* trigonal Ag₂F(101̄0) surface (P3̄m1, No. 164), slab thickness = 7.5 Å: DFT-PBE (remark: doubtful: it includes the strain energy of another functional's geometry) surface energy γ 0.53 J/m2
* trigonal Sn₄C₃Ge(112̄0) surface (P3m1, No. 156), slab thickness = 5.6 Å: DFT-PBE surface energy γ 0.55 J/m2